Calculated properties

| Crystal | Symmetry | Method | Density [g/cm³] | Energy above competing phases [meV/atom] | Cohesive energy [eV/atom] | States at Fermi level [per eV per atom] |
|---|---|---|---|---|---|---|
| MgSc<sub>3</sub>Rh<sub>4</sub>Te<sub>4</sub> | P-43m | r2SCAN+rVV10 | 7.36 | 28 | 5.03 | 0.25 |